First-principles data

At the GGA-PBE level, a neutral Sb vacancy in Ag3Sb (Pmm2) (32-atom cell, Sb-rich) shows a formation enthalpy of 0.3 eV. At the MACE-MPA-0 (machine-learned potential) level, CoIrGeSi (P21, No. 4) shows an atomic volume of 13 Å3/atom. According to LDA, a substitutional Sb impurity at the Pb site in Pb2PtLi6 (P-62m, No. 189) (1 of 6 replaced) has a mean density of states in a window of roughly ±0.4 eV centred on EF of 0.254 states/eV per atom. According to HSE06@PBE, the (010) HfZrO4 surface (P21/m, No. 11) (6.9 Å thick film) has a computed Eg^dir of 6.306 eV.